First-principles data

Zn6S5Se (R3m) was studied in LDA, where its calculated energy band gap equals 1.41 eV.
BiSbS2Te (P2/m) was studied in M05-2X, where its calculated energy band gap equals 3.11 eV.
MgVAsO2F8 (Cm) was studied in rVV10, where its calculated energy band gap equals 2.17 eV.
Within PBEsol, MgCdZnS3 (P3m1) is found to have a calculated energy band gap of 1.67 eV.
Experimentally, InSb (F-43m) has a band gap of 0.18 eV (cubic, 300 K). Within HSE06, zinc blende InSb (F-43m) is found to have a calculated energy band gap of 0.31 eV.
Zr4C2SbTe (P-6m2) was studied in HSE06, where its calculated energy band gap equals 0.00 eV.
In the lab, PdSe2 (orthorhombic, Pbca) shows a band gap of 0.4 eV (polycrystal, thermal gap, p-type). PdSe2 (P21/c) (+2% biaxial strain in the (001) plane, other dimensions held) was studied in TASK, where its calculated energy band gap equals 0.00 eV.
Within r2SCAN, Ti4Ni3PtGe4 (P-43m) is found to have a calculated energy band gap of 0.38 eV.